Simulation summary

We ran RPBE on diffusion of the pair of substitutional Co and a vacancy on Al sites in bulk Al3Sc (remark: the same calculation in r2SCAN missed its lab check) and found that its E_mig is 1.28 eV.
We ran binary-encounter-Bethe (BEB) theory on Hartree-Fock orbitals with an ωB97M-V threshold on gaseous Pd(OH)(hfac) (name: (hexafluoroacetylacetonato)(hydroxo)palladium) (remark: not checked against measurements) and found that its total ionization cross section at an incident electron energy of 10 eV is 0.0432 Å², its total ionization cross section at an incident electron energy of 12 eV is 0.336 Å², its total ionization cross section at an incident electron energy of 15 eV is 1.10 Å², its total ionization cross section at an incident electron energy of 20 eV is 3.42 Å², its total ionization cross section at an incident electron energy of 30 eV is 9.46 Å² and its total ionization cross section at an incident electron energy of 50 eV is 16.6 Å².